Relaxed structures from a DFT study of Si on Al's site at the As core of the 90° Shockley partial in AlAs (F-43m)

They can include metastable forms and reference structures, such as a clean host or a free molecule. Learned potentials proposed many of the starting structures, and made any amorphous part.

The defect in the dipole's cell (Al287As288Si, net moment 1 μB), relaxed in r2SCAN:
576
Lattice="19.6482 -19.728 0.0167 22.0094 19.728 -0.0284 0 0 16.0645" pbc="T T T"
As 20.436 -16.855 0.02
Al 22.736 -16.026 0.019
As 15.675 -13.571 0.021
As 22.632 -13.565 0.011
Al 18.003 -12.741 0.018
As 10.992 -10.273 0.029
As 17.976 -10.276 0.012
Al 20.3 -9.453 0.007
Al 13.326 -9.43 0.006
As 20.339 -6.99 0.005
Al 29.518 -6.245 0.01
Al 8.614 -6.126 0.022
Al 15.718 -6.149 0.001
As 29.567 -3.796 0.008
As 8.519 -3.67 0.023
Al 3.817 -2.863 0.016
Al 18.213 -2.869 -0.003
Al 1.112 0.418 0.023
Al 7.936 0.401 0.042
As 35.464 2.795 0.039
As 21.198 2.878 -0.01
Al 37.786 3.691 0.006
Al 16.69 3.757 -0.005
As 30.654 6.113 0.036
As 16.756 6.201 0.002
As 23.637 6.173 -0.005
Al 19.05 7.005 -0.004
Al 25.968 6.988 0.002
Al 32.993 6.964 0.014
As 19.067 9.459 0.002
As 26.002 9.452 0.001
Al 14.454 10.209 0.019
Al 21.369 10.283 -0.004
Al 28.33 10.279 0.014
As 21.325 12.743 -0.005
As 28.301 12.744 -0.001
Al 16.697 13.493 0.026
Al 23.634 13.568 -0.007
As 23.513 16.026 -0.016
Al 18.877 16.86 0.017
As 36.226 -3.75 0.071
Al 31.853 -2.996 0.148
As 3.445 -0.417 0.079
Al 30.639 3.629 0.085
As 14.421 12.66 0.053
Al 13.979 0.614 0.25
As 32.225 -0.632 0.537
Al 11.655 0.604 1.361
As 12.26 -3.578 1.861
As 28.796 -0.471 1.948
Al 24.374 0.427 1.925
As 10.971 2.931 1.922
As 16.982 -16.845 2.03
Al 19.295 -16.015 2.029
As 19.176 -13.559 2.023
As 26.071 -13.523 1.991
Al 14.479 -12.768 2.03
Al 21.488 -12.738 2.018
As 14.476 -10.284 2.02
As 21.451 -10.279 2.013
As 28.346 -10.27 1.992
Al 16.813 -9.45 2.021
Al 23.757 -9.451 2.01
Al 30.662 -9.515 2.003
Al 9.831 -9.402 2.039
As 30.659 -7.072 2.004
As 16.857 -6.98 2.022
As 23.785 -6.994 2.006
As 9.843 -6.909 2.028
Al 19.194 -6.161 2.014
Al 26.093 -6.189 2
Al 12.194 -6.062 1.956
As 5.031 -3.67 2.033
As 19.332 -3.697 2.016
As 26.188 -3.727 1.994
Al 21.671 -2.859 1.998
Al 28.489 -2.93 1.999
Si 35.144 -2.944 2.044
Al 14.704 -2.818 1.985
As 34.786 -0.609 1.951
As 22.023 -0.408 1.981
Al 17.547 0.409 2.028
Al 39.344 0.435 1.991
As 4.231 2.87 2.006
As 17.77 2.871 2.003
As 24.697 2.877 1.985
Al 34.202 3.567 2.04
Al 20.071 3.707 2.003
Al 27.064 3.678 1.993
Al 6.495 3.755 1.966
Al 13.237 3.792 1.969
As 27.144 6.148 2.005
As 34.152 6.069 2.015
As 13.297 6.229 2.001
As 20.179 6.169 2.005
Al 8.72 7.013 1.956
Al 15.604 6.985 2.01
Al 22.489 7 2.005
Al 29.49 6.96 2.047
As 15.611 9.432 2.024
As 29.517 9.446 2.023
As 22.523 9.463 2.007
Al 17.907 10.247 2.012
Al 24.841 10.29 2.008
As 17.873 12.706 2.014
As 24.812 12.755 2.005
Al 20.165 13.546 2.005
Al 27.134 13.594 2.009
As 20.046 16.004 1.996
Al 22.336 16.853 1.992
As 22.007 19.306 1.995
Al 32.954 -6.29 2.099
Al 7.36 -2.793 2.065
As 15.273 -0.423 2.062
Al 4.652 0.424 2.062
As 31.767 2.765 2.135
As 32.946 -3.818 2.196
As 7.03 -0.344 2.183
Al 31.056 0.39 2.385
As 11.797 -0.39 3.676
Al 11.204 -2.761 3.931
Al 27.68 0.419 3.903
Al 35.898 0.38 3.936
As 20.446 -16.851 4.037
Al 22.749 -16.024 4.035
As 15.684 -13.568 4.033
As 22.634 -13.567 4.025
Al 18.009 -12.74 4.03
Al 24.933 -12.742 4.015
As 10.993 -10.28 4.04
As 17.982 -10.278 4.024
As 24.89 -10.289 4.013
Al 20.304 -9.455 4.021
Al 27.193 -9.493 4.003
Al 13.318 -9.403 4.019
As 27.193 -7.051 4.006
As 20.343 -6.994 4.017
As 13.338 -6.913 3.997
Al 29.508 -6.333 4.011
Al 22.658 -6.162 4.012
Al 15.698 -6.124 4.028
Al 8.687 -6.008 4.039
As 29.533 -3.913 3.969
As 15.803 -3.657 4.035
As 22.785 -3.703 4.007
As 36.262 -3.742 3.996
As 8.715 -3.493 4.044
Al 3.797 -2.872 4.033
Al 18.186 -2.852 4.02
Al 25.101 -2.879 3.999
As 3.453 -0.42 4.025
As 25.384 -0.423 3.978
As 38.246 -0.412 4
Al 1.137 0.425 4.014
Al 14.094 0.389 4.036
Al 20.917 0.424 4.02
As 28.212 2.839 4.027
As 35.475 2.825 4.019
As 14.327 2.863 3.962
As 21.211 2.879 4.007
As 7.567 3.012 4.001
Al 16.623 3.686 4.002
Al 23.539 3.712 3.997
Al 37.801 3.698 4.005
Al 9.868 3.781 3.951
As 16.723 6.147 4.015
As 9.86 6.229 3.958
As 23.65 6.177 4.007
Al 12.157 7.013 4.004
Al 19.025 6.974 4.012
Al 25.98 7.002 4.009
Al 32.994 6.956 4.024
As 19.054 9.434 4.017
As 12.15 9.453 4.011
As 26.024 9.475 4.013
Al 14.462 10.207 4.037
Al 21.357 10.268 4.015
Al 28.356 10.321 4.022
As 21.317 12.729 4.014
As 28.361 12.808 4.012
Al 16.71 13.496 4.009
Al 23.625 13.559 4.011
As 23.498 16.017 4.004
Al 18.904 16.871 3.985
As 18.578 -0.409 4.075
Al 30.627 3.614 4.132
As 30.651 6.101 4.077
As 14.441 12.65 4.075
Al 31.737 -3.004 4.236
Al 8.05 0.613 4.275
As 31.209 -0.6 4.745
Al 10.371 0.601 5.384
As 28.899 -0.616 5.757
As 10.983 2.936 5.937
As 16.971 -16.846 6.048
Al 19.289 -16.019 6.046
As 19.173 -13.56 6.041
As 26.065 -13.525 6.038
Al 14.517 -12.723 6.039
Al 21.486 -12.742 6.035
As 14.494 -10.253 6.024
As 21.448 -10.282 6.03
As 28.34 -10.277 6.013
Al 23.755 -9.457 6.019
Al 30.648 -9.505 6.038
Al 9.832 -9.404 6.046
Al 16.828 -9.44 6.03
As 30.642 -7.064 6.042
As 16.869 -6.978 6.023
As 23.78 -7.002 6.019
As 9.842 -6.912 6.043
Al 19.203 -6.16 6.024
Al 26.09 -6.212 6.016
Al 12.191 -6.062 6.025
As 26.18 -3.76 6.004
As 5.008 -3.701 6.033
As 19.339 -3.702 6.018
As 12.25 -3.574 6.025
Al 28.494 -3.036 5.973
Al 21.674 -2.864 6.016
Al 35.116 -2.911 6.04
Al 7.324 -2.81 6.036
As 34.854 -0.459 5.951
As 22.027 -0.415 6.023
Al 24.339 0.444 5.998
Al 39.376 0.437 6.004
As 4.22 2.874 6.033
As 17.746 2.867 6.016
As 24.678 2.892 6.014
Al 13.27 3.724 5.979
Al 20.06 3.697 6.011
Al 27.032 3.71 6.009
Al 6.493 3.753 6.035
As 13.293 6.179 5.997
As 20.172 6.161 6.02
As 27.133 6.173 6.025
As 34.203 6.153 6.03
Al 8.718 7.004 5.978
Al 15.594 6.972 6.023
Al 22.485 6.991 6.015
As 15.608 9.423 6.042
As 22.518 9.454 6.022
As 29.512 9.463 6.036
Al 17.902 10.251 6.019
Al 24.837 10.278 6.021
As 17.868 12.712 6.017
As 24.8 12.74 6.018
Al 20.161 13.553 6.019
Al 27.122 13.572 6.015
As 20.026 16.013 6.005
Al 22.326 16.856 6.01
As 22.056 19.317 6.012
Al 32.94 -6.295 6.099
Al 14.664 -2.795 6.063
As 6.755 -0.411 6.107
Al 4.483 0.413 6.073
Al 17.378 0.418 6.069
Al 34.294 3.686 6.05
Al 29.478 6.984 6.059
As 32.913 -3.854 6.168
As 14.993 -0.348 6.184
As 31.953 2.835 6.159
Al 32.618 0.459 6.447
As 10.225 -0.407 7.683
Al 10.839 -2.787 7.94
As 25.553 -0.415 7.937
Al 27.933 0.423 7.883
Al 35.975 0.4 7.929
As 22.636 -13.56 8.044
Al 18.011 -12.731 8.05
Al 24.926 -12.701 8.033
As 17.981 -10.268 8.043
As 24.899 -10.251 8.03
Al 27.21 -9.459 8.021
Al 13.327 -9.428 8.037
Al 20.304 -9.449 8.038
As 13.368 -6.955 8.012
As 20.343 -6.986 8.036
As 27.23 -7.003 8.026
Al 22.662 -6.159 8.029
Al 29.538 -6.218 8.044
Al 15.718 -6.148 8.033
As 29.609 -3.751 8.03
As 36.279 -3.789 8.018
As 15.852 -3.691 8.028
As 22.799 -3.695 8.021
Al 18.211 -2.868 8.03
Al 25.123 -2.864 8.005
As 18.58 -0.425 8.024
As 38.281 -0.429 8.008
Al 20.894 0.428 8.012
As 7.63 2.876 8.015
As 21.195 2.881 8.024
As 28.245 2.863 7.991
As 14.406 3.014 8.013
Al 23.524 3.718 8.02
Al 37.807 3.713 8.036
Al 9.885 3.763 7.952
Al 16.689 3.758 8.027
As 9.855 6.208 7.981
As 16.755 6.202 8.033
As 23.635 6.177 8.03
Al 12.161 6.978 8.006
Al 19.048 7.012 8.028
Al 25.966 6.991 8.035
Al 32.994 6.969 8.039
As 12.155 9.419 8.015
As 19.061 9.468 8.034
As 26 9.455 8.035
Al 21.365 10.286 8.03
Al 28.328 10.281 8.045
As 21.32 12.746 8.031
As 28.299 12.746 8.032
Al 16.715 13.491 8.03
Al 23.63 13.568 8.028
As 23.507 16.026 8.021
Al 18.887 16.838 8.024
As 20.44 -16.852 8.058
Al 22.739 -16.022 8.054
As 15.684 -13.554 8.053
As 10.992 -10.269 8.058
Al 8.613 -6.126 8.055
As 8.518 -3.67 8.057
Al 3.814 -2.865 8.052
As 3.458 -0.417 8.123
Al 1.132 0.422 8.079
Al 7.935 0.4 8.075
As 35.482 2.834 8.056
Al 30.64 3.637 8.114
As 30.654 6.119 8.065
Al 14.455 10.215 8.051
As 14.429 12.663 8.091
Al 31.923 -3.014 8.237
Al 13.979 0.614 8.282
As 32.484 -0.609 8.739
Al 11.654 0.604 9.393
As 34.766 -0.61 9.812
As 12.26 -3.578 9.893
As 28.83 -0.472 9.939
As 26.066 -13.527 10.024
As 21.452 -10.277 10.044
As 28.336 -10.281 10.025
Al 30.65 -9.531 10.034
Al 23.759 -9.449 10.041
As 30.64 -7.097 10.036
As 23.788 -6.992 10.036
Al 19.196 -6.159 10.045
Al 26.097 -6.186 10.03
Al 12.194 -6.062 9.989
As 19.335 -3.696 10.046
As 26.195 -3.723 10.018
Al 21.675 -2.859 10.027
Al 28.499 -2.933 10.026
Al 14.704 -2.817 10.018
As 22.023 -0.408 10.012
Al 24.373 0.429 9.956
Al 39.328 0.436 10.033
As 4.23 2.868 10.042
As 10.971 2.93 9.953
As 17.769 2.873 10.036
As 24.696 2.879 10.016
Al 20.069 3.713 10.037
Al 27.063 3.681 10.024
Al 6.493 3.753 10
Al 13.237 3.791 10.001
As 34.151 6.082 10.042
As 13.297 6.228 10.033
As 20.175 6.176 10.039
As 27.144 6.151 10.037
Al 8.715 7.005 9.988
Al 15.604 6.986 10.041
Al 22.486 7.004 10.039
As 22.519 9.467 10.042
Al 17.903 10.261 10.047
Al 24.838 10.292 10.043
As 24.807 12.756 10.041
Al 20.153 13.552 10.041
Al 27.131 13.593 10.043
As 20.031 16.009 10.037
Al 22.322 16.851 10.031
As 21.995 19.306 10.037
As 16.981 -16.841 10.065
Al 19.296 -16.013 10.065
As 19.176 -13.556 10.056
Al 14.481 -12.76 10.061
Al 21.488 -12.736 10.05
As 14.477 -10.278 10.052
Al 9.832 -9.402 10.071
Al 16.815 -9.447 10.053
As 16.858 -6.978 10.054
As 9.844 -6.909 10.06
Al 32.929 -6.316 10.139
As 5.027 -3.672 10.07
Al 35.147 -3.039 10.056
Al 7.357 -2.794 10.099
As 15.273 -0.422 10.095
Al 4.658 0.423 10.104
Al 17.545 0.41 10.062
Al 34.199 3.586 10.06
Al 29.488 6.966 10.077
As 15.611 9.432 10.056
As 29.516 9.451 10.053
As 17.86 12.718 10.053
As 7.034 -0.345 10.219
As 31.763 2.786 10.168
As 32.894 -3.881 10.266
Al 31.062 0.415 10.445
As 11.797 -0.39 11.709
Al 27.703 0.409 11.914
Al 24.929 -12.746 12.048
As 24.883 -10.294 12.046
Al 27.186 -9.5 12.036
As 27.181 -7.06 12.039
As 20.343 -6.995 12.048
As 13.339 -6.912 12.03
Al 29.494 -6.346 12.041
Al 22.658 -6.163 12.042
As 29.486 -3.927 12.016
As 22.787 -3.703 12.035
Al 25.104 -2.879 12.025
Al 11.204 -2.762 11.963
As 25.4 -0.423 11.997
As 38.113 -0.421 11.977
Al 35.735 0.415 11.966
As 14.327 2.864 11.995
As 21.211 2.879 12.038
As 7.567 3.01 12.033
Al 16.623 3.687 12.035
Al 23.54 3.712 12.029
Al 37.794 3.7 12.036
Al 9.868 3.779 11.983
As 16.722 6.149 12.048
As 9.859 6.225 11.99
As 23.651 6.177 12.039
Al 12.156 7.009 12.036
Al 19.021 6.982 12.047
Al 25.981 7.001 12.043
As 12.148 9.446 12.041
As 26.024 9.474 12.045
As 28.362 12.807 12.044
Al 23.618 13.56 12.046
As 23.486 16.018 12.044
Al 18.869 16.856 12.036
As 20.444 -16.853 12.071
Al 22.747 -16.025 12.068
As 15.678 -13.566 12.065
As 22.63 -13.569 12.058
Al 18.006 -12.74 12.062
As 10.994 -10.28 12.073
As 17.98 -10.278 12.056
Al 20.303 -9.456 12.052
Al 13.318 -9.402 12.053
Al 15.699 -6.123 12.06
Al 8.687 -6.01 12.072
As 36.266 -3.76 12.113
As 15.805 -3.656 12.068
As 8.716 -3.494 12.076
Al 3.788 -2.873 12.069
Al 18.188 -2.852 12.051
As 3.446 -0.422 12.061
As 18.58 -0.409 12.108
Al 1.126 0.422 12.05
Al 14.093 0.39 12.07
Al 20.92 0.424 12.052
As 28.213 2.836 12.053
As 35.451 2.857 12.053
As 30.648 6.114 12.107
Al 32.995 6.956 12.06
As 19.046 9.445 12.055
Al 14.461 10.201 12.07
Al 21.352 10.274 12.05
Al 28.356 10.32 12.055
As 14.443 12.637 12.108
As 21.308 12.735 12.051
Al 16.709 13.51 12.069
Al 30.619 3.634 12.163
Al 31.696 -3.046 12.253
Al 8.053 0.612 12.31
As 31.176 -0.628 12.733
Al 10.373 0.601 13.419
As 28.886 -0.628 13.787
As 28.335 -10.284 14.045
Al 26.08 -6.218 14.049
As 26.156 -3.765 14.042
As 19.341 -3.703 14.049
Al 28.467 -3.048 14.019
Al 21.678 -2.865 14.047
As 34.779 -0.453 14.011
Al 24.354 0.439 14.026
Al 39.294 0.423 13.997
As 10.983 2.936 13.971
As 17.747 2.867 14.048
As 24.681 2.888 14.044
Al 13.27 3.725 14.012
Al 20.061 3.696 14.043
Al 27.035 3.702 14.042
As 13.292 6.179 14.031
As 20.173 6.161 14.05
Al 8.716 6.999 14.01
Al 22.486 6.99 14.047
As 24.801 12.738 14.048
Al 27.122 13.571 14.047
As 21.999 19.317 14.024
As 16.955 -16.853 14.076
Al 19.278 -16.026 14.076
As 19.165 -13.567 14.072
As 26.063 -13.528 14.071
Al 14.512 -12.727 14.074
Al 21.479 -12.747 14.068
As 14.492 -10.256 14.058
As 21.442 -10.287 14.063
Al 23.749 -9.462 14.052
Al 30.644 -9.514 14.066
Al 9.833 -9.406 14.08
Al 16.826 -9.442 14.063
As 30.631 -7.076 14.072
As 16.869 -6.98 14.055
As 23.771 -7.007 14.053
As 9.843 -6.913 14.076
Al 32.928 -6.307 14.118
Al 19.203 -6.161 14.056
Al 12.192 -6.062 14.058
As 5.009 -3.703 14.063
As 12.251 -3.575 14.057
Al 35.073 -2.902 14.088
Al 7.324 -2.811 14.067
Al 14.666 -2.795 14.095
As 6.755 -0.412 14.14
As 22.037 -0.417 14.052
Al 4.483 0.412 14.103
Al 17.379 0.418 14.101
As 4.22 2.873 14.065
Al 34.272 3.677 14.101
Al 6.493 3.751 14.066
As 34.199 6.147 14.069
As 27.135 6.167 14.057
Al 15.594 6.97 14.057
Al 29.478 6.984 14.095
As 15.608 9.42 14.077
As 22.518 9.453 14.052
As 29.512 9.463 14.069
Al 17.899 10.256 14.066
Al 24.837 10.276 14.053
As 17.86 12.72 14.078
Al 20.152 13.56 14.059
As 20.009 16.022 14.059
Al 22.311 16.86 14.051
As 32.883 -3.872 14.191
As 14.994 -0.348 14.217
As 31.931 2.844 14.177
Al 32.507 0.45 14.451
As 10.226 -0.408 15.716
Al 27.947 0.413 15.928
As 13.368 -6.957 16.045
Al 25.115 -2.865 16.046
Al 10.84 -2.787 15.972
As 25.558 -0.419 15.972
As 38.25 -0.421 16.038
Al 35.913 0.338 16.039
Al 20.9 0.425 16.04
As 7.631 2.876 16.047
As 28.246 2.855 16.027
As 14.407 3.014 16.046
Al 9.886 3.764 15.985
As 9.855 6.209 16.013
Al 12.161 6.979 16.04
As 12.153 9.421 16.047
Al 24.922 -12.707 16.065
As 24.892 -10.259 16.063
Al 27.202 -9.47 16.053
As 27.213 -7.02 16.06
Al 22.658 -6.162 16.063
As 15.853 -3.692 16.059
As 22.793 -3.697 16.058
As 18.584 -0.426 16.054
Al 23.527 3.714 16.051
